{"formula": "PuRh₃B₂", "sg": "P6/mmm, #191", "xc": "DFT (r2SCAN)", "density [g/cm³]": 12}
{"formula": "Ni4Cu", "sg": "Immm", "xc": "DFT (r2SCAN)", "electrons per atom (filled shells, Ni 3d)": 8.8, "band centre from the Fermi level (filled shells, Ni 3d) [eV]": -2.18, "electrons per atom (filled shells, Cu 3d)": 9.7, "band centre from the Fermi level (filled shells, Cu 3d) [eV]": -3.07}
{"formula": "Y3ZrPd12", "sg": "P4/mmm", "xc": "DFT (r2SCAN)", "absorption of a small sphere in water (400 to 700 nm) [μm²/μm³]": 8.0, "absorption of a small sphere in water (700 to 1350 nm) [μm²/μm³]": 3.7}
{"formula": "Ta₄WIr₅", "sg": "P4/mmm, #123", "xc": "DFT (r2SCAN)", "states at Fermi level with spin-orbit coupling [per eV per atom]": 0.70, "cohesive energy with spin-orbit coupling [eV/atom]": 7.53}
{"formula": "BaUTe₆", "sg": "P2₁/c, #14", "xc": "r2SCAN+rVV10", "hole mass (along c) [m_e]": 0.97, "hole mass (along b) [m_e]": 24}
{"formula": "RbLiMoO₄", "sg": "Cc, #9", "xc": "DFT (r2SCAN)", "distance to the next valence band [eV]": 0.00}
{"formula": "Y₆VO₁₂", "sg": "R3̄, #148", "xc": "DFT (r2SCAN)", "mean Bader charge (Y) [e]": 2.23, "mean Bader charge (V) [e]": 2.41, "mean Bader charge (O) [e]": -1.32}
{"formula": "K₂Fe₄Cm₂O₁₁", "sg": "Cmmm, #65", "xc": "r2SCAN+U", "sizes of spin moments (with spin-orbit coupling, Fe) [μB]": 3.63, "sizes of spin moments (with spin-orbit coupling, Cm) [μB]": 6.24}